Computed values

| crystal | symmetry | theory | result |
|---|---|---|---|
| RuLaGe2 | Pnma, #62 | DFT-r2SCAN | imaginary part of the interband dielectric function at 3 eV 12; imaginary part of the interband dielectric function at 5 eV 9.5 |
| Fe2Al | I41/amd | DFT-r2SCAN | imaginary part of the interband dielectric function at 0.5 eV 86; imaginary part of the interband dielectric function at 0.75 eV 53; imaginary part of the interband dielectric function at 1 eV 35; imaginary part of the interband dielectric function at 1.25 eV 29; imaginary part of the interband dielectric function at 1.5 eV 24; imaginary part of the interband dielectric function at 2 eV 16 |
| ZnPd2Sc2 | Immm, #71 | DFT-r2SCAN | imaginary part of the interband dielectric function at 3 eV 10; imaginary part of the interband dielectric function at 5 eV 9.5 |
| Ni5Ba | P6/mmm, #191 | DFT-r2SCAN | imaginary part of the interband dielectric function at 3 eV 11; imaginary part of the interband dielectric function at 5 eV 6.0 |
| Sn2PtPdBa | I-4m2, #119 | DFT-r2SCAN | imaginary part of the interband dielectric function at 0.5 eV 34; imaginary part of the interband dielectric function at 0.75 eV 23; imaginary part of the interband dielectric function at 1 eV 18; imaginary part of the interband dielectric function at 1.25 eV 17; imaginary part of the interband dielectric function at 1.5 eV 15; imaginary part of the interband dielectric function at 2 eV 8.3 |
| Sn2Ca2As3 | C2/m, #12 | r2SCAN+rVV10 | imaginary part of the interband dielectric function at 0.5 eV 1.9; imaginary part of the interband dielectric function at 0.75 eV 1.3; imaginary part of the interband dielectric function at 1 eV 1.9; imaginary part of the interband dielectric function at 1.25 eV 6.0; imaginary part of the interband dielectric function at 1.5 eV 11; imaginary part of the interband dielectric function at 2 eV 9.8 |
| Cu2Au3Al2 | C2/m | DFT-r2SCAN | imaginary part of the interband dielectric function at 3 eV 9.8; imaginary part of the interband dielectric function at 5 eV 5.5 |
| ZnAg2Pd5 | I4/mmm, #139 | DFT-r2SCAN | imaginary part of the interband dielectric function at 0.5 eV 100; imaginary part of the interband dielectric function at 0.75 eV 52; imaginary part of the interband dielectric function at 1 eV 32; imaginary part of the interband dielectric function at 1.25 eV 28; imaginary part of the interband dielectric function at 1.5 eV 23; imaginary part of the interband dielectric function at 2 eV 16 |
| YCa3B24 | Cmmm, #65 | DFT-r2SCAN | imaginary part of the interband dielectric function at 0.5 eV 13; imaginary part of the interband dielectric function at 0.75 eV 3.1; imaginary part of the interband dielectric function at 1 eV 0.89; imaginary part of the interband dielectric function at 1.25 eV 0.39; imaginary part of the interband dielectric function at 1.5 eV 0.24; imaginary part of the interband dielectric function at 2 eV 0.35 |
| SnRh4Hf2Mg | R-3m, #166 | DFT-r2SCAN | imaginary part of the interband dielectric function at 3 eV 12; imaginary part of the interband dielectric function at 5 eV 15 |
| SnInPt5 | P4/mmm, #123 | DFT-r2SCAN | imaginary part of the interband dielectric function at 0.5 eV 28; imaginary part of the interband dielectric function at 0.75 eV 24; imaginary part of the interband dielectric function at 1 eV 51; imaginary part of the interband dielectric function at 1.25 eV 56; imaginary part of the interband dielectric function at 1.5 eV 34; imaginary part of the interband dielectric function at 2 eV 26 |
| Pa2GeAs3 | P-4m2, #115 | DFT-r2SCAN | imaginary part of the interband dielectric function at 0.5 eV 27; imaginary part of the interband dielectric function at 0.75 eV 17; imaginary part of the interband dielectric function at 1 eV 16; imaginary part of the interband dielectric function at 1.25 eV 17; imaginary part of the interband dielectric function at 1.5 eV 18; imaginary part of the interband dielectric function at 2 eV 25 |
| SnPd3Mg2 | R-3m, #166 | DFT-r2SCAN | imaginary part of the interband dielectric function at 3 eV 7.4; imaginary part of the interband dielectric function at 5 eV 5.6 |
| Cu6AuZn12 | R-3 | DFT-r2SCAN | imaginary part of the interband dielectric function at 3 eV 10; imaginary part of the interband dielectric function at 5 eV 5.5 |
| Pt4PdLa2Ge3 | P-4m2, #115 | DFT-r2SCAN | imaginary part of the interband dielectric function at 0.5 eV 63; imaginary part of the interband dielectric function at 0.75 eV 32; imaginary part of the interband dielectric function at 1 eV 27; imaginary part of the interband dielectric function at 1.25 eV 20; imaginary part of the interband dielectric function at 1.5 eV 17; imaginary part of the interband dielectric function at 2 eV 15 |
| Sn3IrGe | C2/m, #12 | DFT-r2SCAN | imaginary part of the interband dielectric function at 0.5 eV 54; imaginary part of the interband dielectric function at 0.75 eV 40; imaginary part of the interband dielectric function at 1 eV 32; imaginary part of the interband dielectric function at 1.25 eV 34; imaginary part of the interband dielectric function at 1.5 eV 35; imaginary part of the interband dielectric function at 2 eV 34 |
| ZnMg4Sr | Pmma, #51 | DFT-r2SCAN | imaginary part of the interband dielectric function at 3 eV 5.3; imaginary part of the interband dielectric function at 5 eV 1.6 |
| Pt3La2Ge4Si | P-4m2, #115 | DFT-r2SCAN | imaginary part of the interband dielectric function at 0.5 eV 60; imaginary part of the interband dielectric function at 0.75 eV 53; imaginary part of the interband dielectric function at 1 eV 30; imaginary part of the interband dielectric function at 1.25 eV 29; imaginary part of the interband dielectric function at 1.5 eV 26; imaginary part of the interband dielectric function at 2 eV 19 |
| SnAuNb4B2 | P-6m2, #187 | DFT-r2SCAN | imaginary part of the interband dielectric function at 3 eV 20; imaginary part of the interband dielectric function at 5 eV 13 |
| La6SbSe3S2 | C2/m, #12 | r2SCAN+rVV10 | imaginary part of the interband dielectric function at 0.5 eV 46; imaginary part of the interband dielectric function at 0.75 eV 13; imaginary part of the interband dielectric function at 1 eV 5.2; imaginary part of the interband dielectric function at 1.25 eV 3.1; imaginary part of the interband dielectric function at 1.5 eV 2.3; imaginary part of the interband dielectric function at 2 eV 2.6 |
| Ga8Zn3Mg2 | C2/m, #12 | DFT-r2SCAN | imaginary part of the interband dielectric function at 3 eV 16; imaginary part of the interband dielectric function at 5 eV 3.2 |
| CuAg3Zn4 | P4/mmm | DFT-r2SCAN | imaginary part of the interband dielectric function at 0.5 eV 56; imaginary part of the interband dielectric function at 0.75 eV 17; imaginary part of the interband dielectric function at 1 eV 5.5; imaginary part of the interband dielectric function at 1.25 eV 2.4; imaginary part of the interband dielectric function at 1.5 eV 1.4; imaginary part of the interband dielectric function at 2 eV 5.4 |
| Mg7Pd | R-3m | DFT-r2SCAN | imaginary part of the interband dielectric function at 0.5 eV 52; imaginary part of the interband dielectric function at 0.75 eV 29; imaginary part of the interband dielectric function at 1 eV 44; imaginary part of the interband dielectric function at 1.25 eV 62; imaginary part of the interband dielectric function at 1.5 eV 45; imaginary part of the interband dielectric function at 2 eV 17 |
| Zn4AuCu5 | P4/mmm, #123 | DFT-r2SCAN | imaginary part of the interband dielectric function at 3 eV 8.4; imaginary part of the interband dielectric function at 5 eV 5.5 |
| FeMnSi | P-62m, #189 | DFT-r2SCAN | imaginary part of the interband dielectric function at 0.5 eV 31; imaginary part of the interband dielectric function at 0.75 eV 25; imaginary part of the interband dielectric function at 1 eV 20; imaginary part of the interband dielectric function at 1.25 eV 24; imaginary part of the interband dielectric function at 1.5 eV 31; imaginary part of the interband dielectric function at 2 eV 26 |
| HoRhGe | Pnma | DFT-r2SCAN | imaginary part of the interband dielectric function at 3 eV 12; imaginary part of the interband dielectric function at 5 eV 8.2 |
| Ga2PdBaGe | I4mm, #107 | DFT-r2SCAN | imaginary part of the interband dielectric function at 3 eV 12; imaginary part of the interband dielectric function at 5 eV 5.6 |
| Nb2SnAgS4 | P-3m1, #164 | DFT-r2SCAN | imaginary part of the interband dielectric function at 3 eV 10; imaginary part of the interband dielectric function at 5 eV 14 |
| Pt3NiSi4 | P21/m, #11 | DFT-r2SCAN | imaginary part of the interband dielectric function at 3 eV 16; imaginary part of the interband dielectric function at 5 eV 12 |
| BaAuGe3 | I4mm | DFT-r2SCAN | imaginary part of the interband dielectric function at 0.5 eV 34; imaginary part of the interband dielectric function at 0.75 eV 27; imaginary part of the interband dielectric function at 1 eV 26; imaginary part of the interband dielectric function at 1.25 eV 23; imaginary part of the interband dielectric function at 1.5 eV 23; imaginary part of the interband dielectric function at 2 eV 21 |
| Ir2GeSi | P21/c, #14 | DFT-r2SCAN | imaginary part of the interband dielectric function at 0.5 eV 27; imaginary part of the interband dielectric function at 0.75 eV 15; imaginary part of the interband dielectric function at 1 eV 13; imaginary part of the interband dielectric function at 1.25 eV 9.9; imaginary part of the interband dielectric function at 1.5 eV 8.9; imaginary part of the interband dielectric function at 2 eV 9.1 |
| MgPdAl3 | Pnma | DFT-r2SCAN | imaginary part of the interband dielectric function at 3 eV 14; imaginary part of the interband dielectric function at 5 eV 4.2 |